First-principles data

When Al2SnSe in I-42d is calculated with HSE, the calculated smallest direct gap is 1.619 eV.
We ran LDA on BaBi2Al2O7 in R32 and found that its calculated smallest direct gap is 3.477 eV.